At the RPBE//rev-vdW-DF2 level, the reaction HCO* → CH* + O* on Co/Si-terminated CoSi2(110) (remark: not checked against measurements) shows a reaction energy for separately adsorbed reactants and products of -1.47 eV.
According to RPBE//r2SCAN+rVV10, the etch step *MoI2 + *I → MoI3(g) (the Mo is an adatom, and takes I from the terrace) on Mo(110) with 0.9×10¹⁴ cm⁻² I adsorbed on the terrace (surface unit cell of 1.12 nm²) (remark: not checked against measurements) has a reaction energy with the adsorbed products as the final state of 0.36 eV.
At the a mean-field microkinetic model on RPBE//rev-vdW-DF2 (worse than guessing on published processes) level, thermal ALD of IrSi on Si-terminated IrSi(011) (axes b < a < c) from IrCp(CO)2, then Si3H8 (doses: 10 Pa for 2 s then 100 Pa for 10 s, with 5 s purges) (remark: this model missed its lab check; growth from the precursor alone may be false; the precursor already loosens a ligand as it lands; the model has no sink for the precursor's carbon, so any that stays limits growth; no growth of IrSi, with solid SiC favoured; that may be false, as this functional puts deposition too far uphill; not yet steady) shows a net Ir deposition per ALD cycle at 300 °C of 0.00 atoms/nm² and a net Si deposition per ALD cycle at 300 °C of 0.00 atoms/nm².
At the RPBE//r2SCAN+rVV10 level, the reaction SiCl3* → SiCl2* + Cl* (decomposition of an adsorbed fragment; the group's Cl moves to a surface Si atom that is two bonds from its site, and its Si atom bonds to a surface Si atom that is two bonds from its site) at the two atoms of one dimer (Si-SiCl3 and Si-Cl) on otherwise uncovered silicon (001) surface with 2×1 periodicity (surface cell area 2.36 nm²) (remark: not checked against measurements; a state with two lone dangling bonds may have a lower, spin-polarized form) shows a reaction energy (negative = exothermic) of -0.37 eV.
According to optB88-vdW//rev-vdW-DF2, AlCp adsorbed on Al/Ni-terminated NiAl(110) (remark: the same calculation in rev-vdW-DF2 missed its lab check) has a formation energy (against AlCp(g)) of -2.29 eV and a formation energy with Al(s), CH4(g) and H2(g) as reference states of 4.29 eV.
At the transition-state theory on optB88-vdW//r2SCAN+rVV10 level, the reaction HfCp(NMe2)3 → C11H22HfN3* + H* (by C-H scission; HfCp(NMe2)3 = (cyclopentadienyl)tris(dimethylamido)hafnium) at a full inhibitor layer of HCOOH (bound by HCOOH → CHO2* + ½ H2; 7.6 per nm²) on bare Ru(0001) (1.57 nm² cell, gas at 10 Pa) (remark: not checked against measurements; a product has no bond to the surface, and might desorb; an unconfirmed saddle; the inhibitors move aside, over an unknown barrier; with estimated vibrations) shows a common logarithm of the rate coefficient for the reverse process (per second) at 250 °C of 12.7.
According to rev-vdW-DF2, in-layer S_int in 2H-MoS2 (free-standing monolayer, εxx = εyy = +2%) (remark: the same atoms are lower as another defect; not checked against measurements) has a binding energy of the free neutral atom to the sheet (positive if bound) of -1.90 eV.
According to rev-vdW-DF2//r2SCAN+rVV10, the reaction [C5H7O2]* + RuO4 → [C5H7O2]O2RuO2* at a full inhibitor layer of acetylacetone (enol) (bound by Hacac → C5H7O2* + ½ H2; 3.4 per nm²) on bare TiN(100) (1.78 nm² cell) (remark: not checked against measurements; its electronic state is in doubt; the adsorbed precursor is ionized, so this holds only at about one per cell) has an activation energy from the adsorbed state of 1.23 eV.
At the HSE06 hybrid DFT level, a V(C)-O(C) pair in carbon (C) [Fd-3m] (charge -2, spin 1, about Cs symmetry, nucleus: C with 3 C at 1.49 to 1.50 Å, with the most spin) shows a ¹³C Fermi contact term a of 140 MHz, a ¹³C anisotropic hyperfine parameter b (A∥ = a + 2b) of 29.8 MHz, a Voronoi atomic spin population ρ of 0.550 electrons, a s contribution to the site's PAW-sphere spin magnetisation of 0.048 electrons and a l = 1 component of the spin population in the atom's PAW sphere of 0.328 electrons.
At the RPBE//r2SCAN+rVV10 level, the reaction MoO2Cl2 → MoO2Cl* + Cl* (dissociative adsorption) on AlN(10-10) surface without adsorbates (surface cell area 0.93 nm²) (remark: not checked against measurements) shows a ΔE_rxn from the separated reactants to the product of -3.16 eV.
According to ωB97X-D3(BJ), the gas-phase reaction CH3CH2SH + cyclo[CH2SiH2CH2SiH2] → CH3CH2SSiH2CH2SiH2CH3 (second reactant: a molecular model of a carbosilane ring of two Si; surface modeled: a low-k organosilicate) has an entropy change from separated reactants to the transition state on the singlet potential energy surface at 298 K and 1 bar of -173.9 J/(mol K) and a zero-point energy of the singlet transition state relative to the separated reactants of -1.9 kJ mol⁻¹.
According to HSE06 hybrid DFT, platinum-electrode stack, Pt(111)/a-Al2O3/Pt(111), with one oxygen vacancy (within the amorphous Al2O3 layer, d = 5.6 Å from the electrode's outermost plane, interface 1, 4 Al neighbours, 9.9×10¹³ cm^-2) (remark: one site in one model; the defect moves or rebonds away from this site; only metastable here; includes a wider rearrangement of the stack; a lone defect's would differ; run without spin; not checked against measurements) has a defect formation energy, EF set by the metal electrode, μ from the total energy of the O2 molecule of 4.34 eV, a gettering energy of this site's O into interior interstitial sites of the electrode (negative = favorable) of 5.19 eV and an interface segregation energy of O from this site, nearer interface (negative if favourable) of 3.53 eV.
At the r2SCAN molecular dynamics level, the recoil ejection of O from the surface of bare NiO(100) (kick along the outward normal to the O atom, which has 5 O-Ni bonds to the surface and is outermost, 1.38 nm² cell at 0 K, one trajectory after a recoil of 7.579 eV) shows an out-of-plane kinetic energy of the oxygen atom at 5.72 fs of 6.97 eV, an out-of-plane kinetic energy of the oxygen atom at 11.86 fs of 5.53 eV, an out-of-plane kinetic energy of the oxygen atom at 17.73 fs of 3.91 eV, an out-of-plane kinetic energy of the oxygen atom at 26.56 fs of 2.23 eV, an out-of-plane kinetic energy of the oxygen atom at 38.09 fs of 1.42 eV and an out-of-plane kinetic energy of the oxygen atom at 49.83 fs of 0.97 eV.
According to LAK with a full core hole on r2SCAN geometries, an O atom (neighbours In at 2.03 Å (which has 5 O), In at 2.10 Å (6 O), In at 2.10 Å (6 O)) in amorphous In-Ga oxide (In:Ga = 3:1) (defect-free, quenched sample 4, 1 eV broadening, energy scale calibrated to ZnO's measured peak) (remark: not checked against measurements; a learned potential made the glass) has a X-ray absorption cross-section σ at O K-edge peak 1 of 2 of 0.79 Mb and an O K-edge XAS peak cross-section (peak 2 of 2) of 0.93 Mb.
According to ωB97M-V//ωB97X-D3(BJ), gaseous Cu(nacnac)(CO) (name: carbonyl(N,N'-dimethyl-2,4-pentanediiminato)copper) (remark: not checked against measurements) has an IE_v of 6.74 eV and an adiabatic IE of 6.59 eV.
At the rev-vdW-DF2 level, the band of the bend of AsH bonded to As and two Ga (the lower in wavenumber of 2 such; 4 modes per cell) on GaAs(100)-(2×2), ending in As dimers with one H each (1.3 nm² supercell) shows a harmonic vibrational frequency (intensity-weighted average) of 518 cm⁻¹.
At the r2SCAN+rVV10 level, an N atom (in C4H13MoN2; bonded to 2 C and Mo; N-C 1.45 to 1.46 Å, N-Mo 1.89 Å) of the adsorbed product of the step O-Mo(NMe2)3* → O-MoH(NMe2)2* + MeN=CH2 (earlier: Mo(NMe2)4 binds at O-H and loses NMe2 as HNMe2) on silanol-terminated SiO2 (α-cristobalite, (101) face) with 4.9 single ≡Si–OH sites per nm² (adsorbed at an areal density of 0.61/nm²) (remark: not fully relaxed in its magnetic state; the product may have lower forms) shows a vertical distance above the highest heavy atom of the adsorbate-free surface of 2.8 Å.
At the r2SCAN ΔSCF on r2SCAN+rVV10 geometries level, a C atom (bonded to 2 H, C and Ga; one of 3 alike) of intact adsorbed GaEt3 on 0.25 ML O(fcc)/Ir(111)-(2×2) (adsorbed at an areal density of 0.98/nm²) (remark: its lab check passed, but had no case like this; at best metastable, as a reacted form is lower) shows a C 1s BE (vs. EF, one-point calibration to experiment) of 282.78 eV.
At the HSE06 ΔSCF on r2SCAN+rVV10 geometries level, an N atom (in C9H17HfN2; bonded to 2 C and Hf, and to Hf of the surface; one of 2 alike) of the adsorbed product of the step HfCp(NMe2)3 → Hf(C5H5)(NMe2)2* + NMe2* on bare monoclinic-phase HfO2 (-111) substrate (adsorbed at an areal density of 0.76/nm²) (remark: its lab check passed, but had no case like this; the product may have lower forms) shows a N 1s BE (vs. E_vac of the adsorbate-free surface, one-point calibration to experiment) of 403.39 eV.
According to scalar-relativistic r2SCAN, a pair of neutral Co and Re atoms in vacuum (state: lowest found, energy reference: free atoms) (remark: not checked against measurements; r2SCAN's free Co atom has a configuration that isn't the lowest in CCSD(T); lacks spin-orbit coupling, which matters here) has an energy relative to the separated atoms at R = 1.6 Å of 3.165 eV, an energy relative to the separated atoms at R = 1.8 Å of -0.415 eV and an energy relative to the separated atoms at R = 2 Å of -1.893 eV.
At the r2SCAN-D4//PBE0-D3(BJ) level, the gas-phase reaction Zr(NHMe)4 → ZrH(NHMe)3 + HN=CH2 (remark: not checked against measurements) shows a reaction enthalpy ΔHr at T = 298 K of 207.1 kJ mol⁻¹.
According to HSE06+rVV10 on r2SCAN+rVV10 geometries, one Sn atom on free-standing pristine monolayer 1T-HfS2 (where it lands, in a periodic sheet of 48 atoms) (remark: the spin state depends on the k-mesh) has a highest occupied level relative to vacuum on the atom side of -4.65 eV and an ε_LUMO relative to E_vac on the atom's side of -4.39 eV.
According to PBE0-D3(BJ), the gas-phase reaction MoCl3(OH)2 → MoCl2(OH)2 + Cl has a bond dissociation energy at 298 K (as an enthalpy) of 242.9 kJ mol⁻¹ and a reaction entropy at a temperature of 298 K and a pressure of 1 bar of 140 J/(mol K).
At the r2SCAN+rVV10 level, wurtzite Al0.67Sc0.33N doped with 16.7% Gd on the cation sites (0 GPa, one Al24Sc16Gd8N48 quasirandom supercell, spatially uniform +P to −P switching through P6_3/mmc) shows a spontaneous polarization Ps (half the switched charge along c) of 93.2 μC/cm², a mean anion displacement between the two polarization states, relative to the cations of 0.967 Å and a mean effective charge of an anion over its switching displacement of -3.05 e.